Compound & Case & Functional & Remark & Result \\
\hline
substitutional Hf on one Si site 4.5 Å below the Si-terminated CoSi$_{2}$(111) surface & - & rev-vdW-DF2 & this method missed its lab check on pure metals; the thin clean slab is slightly more stable with its upper planes slid & E$_{sub}$ (Hf replacing Si, solid Hf and Si as references) 0.36 eV; seg. energy (ref. like site at depth 6.1 Å, negative favors this site) -0.01 eV \\
single Ga dopant replacing a host atom 4.5 Å under the Pd(111) surface & - & rev-vdW-DF2 & this method missed its lab check on pure metals & Ga-on-Pd defect formation energy E$_{f}$ (chemical potentials: gas-phase GaH$_{3}$ − 3/2 H$_{2}$ for Ga, elemental solid for Pd) -3.57 eV \\
N in place of one Mo atom in the top plane of the Mo(100) surface & N relaxes off the site & r2SCAN+rVV10 on rescaled rev-vdW-DF2 geometries & the same calculation in rev-vdW-DF2 missed its lab check on pure metals; metastable, as the impurity lies lower away from the site & N-on-Mo defect formation energy E$_{f}$ (chemical potentials: gas-phase NH$_{3}$ − 3/2 H$_{2}$ for N, elemental solid for Mo) -0.42 eV; seg. energy (ref. like site at depth 4.6 Å, negative favors this site) -3.14 eV \\
substitutional Si at the Sc site 2.6 Å below the Al/Sc-terminated Al$_{3}$Sc(111) surface & - & rev-vdW-DF2 & this method missed its lab check on pure metals & E$_{sub}$ (Si replacing Sc, solid Si and Sc as references) 2.72 eV; seg. energy (ref. like site at depth 4.9 Å, negative favors this site) -0.38 eV \\
Mo substituting for one Ir atom 0.7 Å beneath the stepped Ir(211) surface & - & RPBE on rescaled rev-vdW-DF2 geometries & the same calculation in rev-vdW-DF2 missed its lab check on pure metals & E$_{sub}$ (Mo replacing Ir, solid Mo and Ir as references) -0.89 eV; seg. energy (ref. like site at depth 4.6 Å, negative favors this site) 0.18 eV \\
single Ga dopant replacing a host atom 2.1 Å under the Ru(0001) surface & - & RPBE on rescaled rev-vdW-DF2 geometries & the same calculation in rev-vdW-DF2 missed its lab check on pure metals & Ga-on-Ru defect formation energy E$_{f}$ (chemical potentials: gas-phase GaH$_{3}$ − 3/2 H$_{2}$ for Ga, elemental solid for Ru) -1.27 eV; seg. energy (ref. like site at depth 4.2 Å, negative favors this site) -0.09 eV \\
substitutional In on one Si site 4.1 Å below the Si-terminated NbSi$_{2}$(10$\bar{1}$2) surface & - & BEEF-vdW on rescaled rev-vdW-DF2 geometries & the same calculation in rev-vdW-DF2 missed its lab check on pure metals & In-on-Si defect formation energy E$_{f}$ (chemical potentials: gas-phase InH$_{3}$ − 3/2 H$_{2}$ for In, elemental solid for Si) 0.06 eV \\
N in place of one W atom 3.1 Å below the W(100) surface & N relaxes off the site & rev-vdW-DF2 & this method missed its lab check on pure metals & N-on-W defect formation energy E$_{f}$ (chemical potentials: gas-phase NH$_{3}$ − 3/2 H$_{2}$ for N, elemental solid for W) 2.72 eV; seg. energy (ref. like site at depth 4.6 Å, negative favors this site) -0.05 eV \\
one carbon atom replacing silicon in the outermost plane of the silicon-terminated (111) face of TiSi$_{2}$ in the C54 structure & a < b < c setting, C relaxes off-site & RPBE on rescaled rev-vdW-DF2 geometries & the same calculation in rev-vdW-DF2 missed its lab check on pure metals; the clean surface is partly reconstructed & E$_{sub}$ (C from CH$_{4}$(g) − 2 H$_{2}$(g), Si to Si(s)) 2.55 eV; seg. energy (ref. like site at depth 4.4 Å, negative favors this site) -1.65 eV \\
Ti in place of one Si atom 1.5 Å below the Si-terminated IrSi(011) surface & axes b < a < c & BEEF-vdW on rescaled rev-vdW-DF2 geometries & the same calculation in rev-vdW-DF2 missed its lab check on pure metals; a whole plane shifted sideways, so it may depend on the slab's size & E$_{sub}$ (Ti replacing Si, solid Ti and Si as references) 0.44 eV \\
N in place of one Si atom 5.1 Å below the Si-terminated PtSi(011) surface & axes b < a < c, N relaxes off the site & RPBE on rescaled rev-vdW-DF2 geometries & the same calculation in rev-vdW-DF2 missed its lab check on pure metals; a whole plane shifted sideways, so it may depend on the slab's size & N-on-Si defect formation energy E$_{f}$ (chemical potentials: gas-phase NH$_{3}$ − 3/2 H$_{2}$ for N, elemental solid for Si) 3.57 eV \\
P in place of one Si atom 2.3 Å below the Mo/Si-terminated tetragonal MoSi2(110) surface & - & r2SCAN+rVV10 on rescaled rev-vdW-DF2 geometries & the same calculation in rev-vdW-DF2 missed its lab check on pure metals & P-on-Si defect formation energy E$_{f}$ (chemical potentials: gas-phase PH$_{3}$ − 3/2 H$_{2}$ for P, elemental solid for Si) -0.08 eV; seg. energy (ref. like site at depth 4.5 Å, negative favors this site) -0.11 eV \\
Br_Al in γ-TiAl(110) (Al termination, depth 2.7 Å) & hkl relative to the axes of the 4-atom unit cell & BEEF-vdW on rescaled rev-vdW-DF2 geometries & the same calculation in rev-vdW-DF2 missed its lab check on pure metals & substitution energy ΔE$_{sub}$ (Br source: HBr gas minus 0.5 H$_{2}$, Al sink: solid Al) 2.79 eV; seg. energy (ref. like site at depth 5.5 Å, negative favors this site) -0.03 eV \\
Al-terminated Al$_{3}$Ta(110) with one Ta atom 1.3 Å below the surface replaced by Ag & structural relaxation displaces silver from the site & BEEF-vdW on rescaled rev-vdW-DF2 geometries & the same calculation in rev-vdW-DF2 missed its lab check on pure metals & E$_{sub}$ (Ag replacing Ta, solid Ag and Ta as references) 1.33 eV; seg. energy (ref. like site at depth 4.0 Å, negative favors this site) -0.45 eV \\
lanthanum in place of an tungsten atom in amorphous W$_{2}$N & site average & PBEsol on r2SCAN geometries & not checked against measurements; a learned potential made the glass & site-substitution energy against elemental bulk La and W 1.80 eV \\
one bromine atom incorporated substitutionally on the tantalum sublattice 3.7 Å beneath the epsilon-TaN(10$\bar{1}$1) surface terminated by nitrogen & structural relaxation displaces bromine from the site & RPBE on rescaled rev-vdW-DF2 geometries & the same calculation in rev-vdW-DF2 missed its lab check on pure metals; metastable, as a structure with a displaced host atom lies over 1 eV lower & substitution energy ΔE$_{sub}$ (Br source: HBr gas minus 0.5 H$_{2}$, Ta sink: solid Ta) 9.17 eV \\